Computed values

We ran r²SCAN on a dilute solid solution of silver in Lu1 Na1 O8 Pd6 [Pm-3] (remark: it replaces Lu) and found that its heat of solution at saturation is 0.36 eV and its change of volume is -4.7 Å³ per solute atom.

When dilute boron-site oxygen (OB) in B2 Mg2 Ni1 Rh5 [P4/mbm] is calculated with r²SCAN, the heat of solution at saturation is 4.75 eV and the change of volume is 3.0 Å³ per solute atom.

When a dilute Zr solute on W's site in hP12-WB2 [P63/mmc] is calculated with r²SCAN, the heat of solution at saturation is 1.17 eV and the change of volume is 4.9 Å³ per solute atom.

When a dilute solid solution of antimony in Pt1 Si1 Zr1 [Pnma] is calculated with r²SCAN (remark: it replaces Si), the heat of solution at saturation is 0.95 eV and the change of volume is 10.5 Å³ per solute atom.

When a dilute solid solution of bismuth in trigonal V$_6$C$_5$ is calculated with r²SCAN (remark: it replaces V), the heat of solution at saturation is 7.48 eV and the change of volume is 11.7 Å³ per solute atom.

We ran r²SCAN on a dilute solid solution of aluminum in kotulskite (PdTe) [P6$_3$/mmc] (remark: it replaces Te) and found that its heat of solution at saturation is 0.70 eV and its change of volume is -8.9 Å³ per solute atom.

We ran r²SCAN on a dilute solid solution of silicon in cementite-type Cr$_3$C (remark: it replaces Cr) and found that its heat of solution at saturation is 0.83 eV and its change of volume is -0.3 Å³ per solute atom.

We ran r²SCAN on a dilute solid solution of hafnium in Cu2 O5 Sr2 [Pbam] (remark: it replaces Sr) and found that its heat of solution at saturation is 0.65 eV and its change of volume is -4.8 Å³ per solute atom.

We ran r²SCAN on a dilute solid solution of rhodium in C2 Ga1 Ta3 [P6$_3$/mmc] (remark: it replaces Ga) and found that its heat of solution at saturation is 1.86 eV and its change of volume is 2.3 Å³ per solute atom.

We ran r²SCAN on a dilute solid solution of arsenic in Cu2 Hg1 S4 Sn1 [I-42m] (remark: it replaces S) and found that its heat of solution at saturation is 0.63 eV and its change of volume is 5.5 Å³ per solute atom.

When a dilute solid solution of selenium in O2 Ru1 [P4$_2$/mnm] is calculated with r²SCAN (remark: it replaces Ru), the heat of solution at saturation is 1.36 eV and the change of volume is 0.6 Å³ per solute atom.

We ran r²SCAN on a dilute solid solution of sulfur in Al20 Sc1 V2 [Fd-3m] (remark: it replaces Al) and found that its heat of solution at saturation is 2.16 eV and its change of volume is 11.1 Å³ per solute atom.

We ran r2SCAN+rVV10 on a dilute solid solution of strontium in coloradoite (HgTe) (remark: it replaces Hg) and found that its heat of solution at saturation is 1.37 eV and its change of volume is 28.2 Å³ per solute atom.

When a dilute solid solution of tin in Cr1 Nb4 S8 [P6$_3$/mmc] is calculated with r²SCAN (remark: it replaces Cr), the heat of solution at saturation is 0.97 eV and the change of volume is 13.0 Å³ per solute atom.

We ran r²SCAN on a dilute solid solution of phosphorus in C1 Mo2 [P-31m] (remark: it replaces C) and found that its heat of solution at saturation is 2.42 eV and its change of volume is 10.7 Å³ per solute atom.

We ran r²SCAN on a dilute solid solution of gold in Ru2 Si1 [Pnma] (remark: it replaces Ru) and found that its heat of solution at saturation is 1.01 eV and its change of volume is 3.7 Å³ per solute atom.

We ran r²SCAN on a dilute solid solution of cobalt in Hf3 N1 Zn3 [Fd-3m] (remark: it replaces Zn) and found that its heat of solution at saturation is 0.15 eV, its change of volume is -2.5 Å³ per solute atom and its solute moment is 1.1 μB.

When a dilute O solute on B's site in MnB4 [Pnnm] is calculated with r²SCAN, the heat of solution at saturation is 4.94 eV and the change of volume is 2.5 Å³ per solute atom.

We ran r²SCAN on a dilute solid solution of aluminum in As1 Co1 Ti1 [Pnma] (remark: it replaces As) and found that its heat of solution at saturation is 1.28 eV and its change of volume is 2.1 Å³ per solute atom.

We ran r²SCAN on a dilute solid solution of copper in antiperovskite Sc$_3$SnC (remark: it replaces Sn) and found that its heat of solution at saturation is -0.25 eV, its change of volume is -3.9 Å³ per solute atom and its strongest binding with a neighbouring vacancy is -0.27 eV.

We ran r²SCAN on a dilute solid solution of manganese in Li15 Pd4 [I-43d] (remark: it replaces Li) and found that its heat of solution at saturation is 0.18 eV, its change of volume is -1.1 Å³ per solute atom and its solute moment is 4.2 μB.

When a dilute solid solution of strontium in hexagonal Ti$_5$Si$_3$ is calculated with r²SCAN (remark: it replaces Ti), the heat of solution at saturation is 3.05 eV and the change of volume is 16.3 Å³ per solute atom.

When a dilute Al solute in orthorhombic NiGe [Pnma] is calculated with r²SCAN (remark: it replaces Ge), the heat of solution at saturation is 0.37 eV and the change of volume is -1.2 Å³ per solute atom.

When a dilute solid solution of silicon in WC-type MoN [P-6m2] is calculated with r²SCAN (remark: it replaces N), the heat of solution at saturation is 2.81 eV and the change of volume is 10.5 Å³ per solute atom.

We ran r²SCAN on a dilute solid solution of silicon in B12 Hf1 [Fm-3m] (remark: it replaces B) and found that its heat of solution at saturation is 1.99 eV and its change of volume is 8.4 Å³ per solute atom.

We ran r²SCAN on a dilute solid solution of rhodium in tetragonal YSi$_2$ (remark: it replaces Si) and found that its heat of solution at saturation is -0.92 eV, its change of volume is -3.9 Å³ per solute atom and its strongest binding with a neighbouring vacancy is -0.34 eV.

We ran r²SCAN on dilute nitrogen-site oxygen (ON) in WC-type NbN [P-6m2] and found that its heat of solution at saturation is 0.48 eV and its change of volume is 0.5 Å³ per solute atom.

We ran r²SCAN on a dilute solid solution of silver in B2 C2 La1 [P4/mbm] (remark: it replaces La) and found that its heat of solution at saturation is 2.74 eV and its change of volume is -2.5 Å³ per solute atom.

We ran r²SCAN on a dilute solid solution of manganese in Dy1 Ga3 Ni2 [P6/mmm] (remark: it replaces Ga; 4f moments left out) and found that its heat of solution at saturation is 0.30 eV, its change of volume is 0.9 Å³ per solute atom and its solute moment is 3.6 μB.

We ran r²SCAN on a dilute solid solution of bismuth in Al3 B2 Ru4 [P4/mmm] (remark: it replaces Al) and found that its heat of solution at saturation is 2.51 eV and its change of volume is 9.9 Å³ per solute atom.

When a dilute solid solution of manganese in full-Heusler MgPd$_2$Sb is calculated with r²SCAN (remark: it replaces Mg), the heat of solution at saturation is 0.07 eV, the change of volume is -1.3 Å³ per solute atom and the solute moment is 4.2 μB.

We ran r2SCAN+rVV10 on a dilute Mg solute in In4As3Se [I-42m] (remark: it replaces In) and found that its heat of solution at saturation is -0.01 eV and its change of volume is -13.2 Å³ per solute atom.